Computed values

Task: estimate the PBE result for zinc at the thallium position (ZnTl) in PdTl2Cl4 [P4/mmm, no. 123] (1 of 8 replaced).
Answer: substitution energy 0.99 eV

Task: estimate the HSE06@PBE result for SnS (0 1 0) [Pnma, no. 62] (t_film = 4.0 Å).
Answer: electron affinity 3.73 eV
When SnS (Pnma) is measured, the electron affinity is 3.65 eV (single crystal, 300 K, XPS and IPES).

Task: estimate the PBE+D3(BJ) result for a neutral S-on-Se antisite (site 2 of 3) in In2SeS [Cm] (36-atom cell).
Answer: mean outward shift of the defect site's first shell of neighbours -0.036 Å and largest shift of a host atom 0.040 Å

Task: estimate the LDA+U result for MgSn3O4 [P-1, no. 2].
Answer: calculated band gap 0.98 eV